| formula | functional | remark | result |
|---|---|---|---|
| Ta_Mo with adjacent adsorbed H in monolayer 2H-MoS$_{2}$ without substrate | r2SCAN+rVV10 | the same atoms are lower as another defect; a lower bound, as the guest's own compounds aren't counted; not checked against measurements | neutral-state formation energy ΔH$_{f}$ (Mo-rich limit, Ta in equilibrium with bcc Ta and H with H$_{2}$ gas) -0.23 eV; neutral-state formation energy ΔH$_{f}$ (S-rich limit, Ta in equilibrium with bcc Ta and H with H$_{2}$ gas) -3.00 eV |
| neighbouring S vacancies within a single S atomic plane of free-standing monolayer 1T-SnS$_{2}$ | r2SCAN+rVV10 | the same atoms are lower as another defect; not checked against measurements | neutral-defect formation energy with μ_S from α-S 3.62 eV; E$_{form}$ of the neutral defect, Sn-rich 2.24 eV; E$_{form}$ of the neutral defect, S-rich 3.62 eV |
| Re_Mo with adjacent adsorbed H in monolayer 2H-MoTe$_{2}$ without substrate | r2SCAN+rVV10 | the same atoms are lower as another defect; a lower bound, as the guest's own compounds aren't counted; not checked against measurements | E^f[X⁰] in the Mo-rich limit, with μ(Re) from hcp Re and μ(H) from H$_{2}$(g) 2.83 eV; E^f[X⁰] in the Te-rich limit, with μ(Re) from hcp Re and μ(H) from H$_{2}$(g) 2.17 eV |
| Se-site CH$_{2}$ substitutional in a freestanding trigonal-prismatic (2H) WSe$_{2}$ monolayer | HSE06 | a lower bound, as the guest's own compounds aren't counted; not checked against measurements | neutral-defect formation energy (tungsten-rich, C from graphite, H from gaseous H$_{2}$) 0.86 eV; neutral-defect formation energy (selenium-rich, C from graphite, H from gaseous H$_{2}$) 1.83 eV |
| P-for-S substitution in a freestanding 2H-phase WS$_{2}$ monolayer | rev-vdW-DF2 | not checked against measurements | formation energy when neutral (from black P and α-S) 2.08 eV |
| Y adatom on a freestanding 2H-MoSe$_{2}$ monolayer | r2SCAN+rVV10 | the same atoms are lower as another defect; not checked against measurements | E$_{form}$ of the neutral defect relative to bulk hcp Y 2.13 eV |
| Os substituting for Pt in free-standing monolayer 1T-PtSe$_{2}$ | r2SCAN+rVV10 | not checked against measurements | formation energy when neutral (from hcp Os and fcc Pt) 1.86 eV |
| H on Se's site in free-standing monolayer PdSe2 (pentagonal) | HSE06 | a hybrid suits the metal reservoir poorly; not checked against measurements | neutral defect formation energy referenced to H$_{2}$ gas and solid Se 2.31 eV |